PBEsol gives Si: silicon with 1 P and 2 Sb added, and 4 Si removed, in charge state +2, structure ee7ad8 an E_rel (start = 0) of -0.34 eV.

PBEsol gives C: diamond with 1 C and 3 H added, in charge state +1, structure eecf07 an E_rel (start = 0) of -0.14 eV.

r2SCAN gives TiN: the TiN(001) surface with 1 O, 1 Si, 2 Ti and 2 H added, and 1 N removed, structure 05f081 an E_rel (start = 0) of 0.18 eV.

PBEsol gives SiC: 4H-SiC with 1 O added, and 2 C and 1 Si removed, in charge state +2, structure 47796c an E_rel (start = 0) of -2.82 eV.

PBEsol predicts that ZrO2: monoclinic ZrO2 with 1 C, 1 N and 1 H added, and 1 O removed, structure bd27b2 has an E_rel (start = 0) of -1.81 eV.

PBEsol gives HfO2: polar orthorhombic HfO2 with 1 H added, in charge state +1, structure 66aced an E_rel (start = 0) of -0.85 eV.

PBEsol gives In2O3: In2O3 with 2 Sn added and 3 In removed, in charge state −1, structure fdb4d9 an E_rel (start = 0) of -0.40 eV.

PBEsol gives Al2O3: α-Al2O3 with 1 Cl and 1 N added, and 3 O removed, structure a83b89 an E_rel (start = 0) of -0.26 eV.

PBEsol gives GaN: GaN with 1 Mg, 2 O and 1 H added, and 1 N removed, in charge state −2, structure cdf3bb an E_rel (start = 0) of -2.25 eV.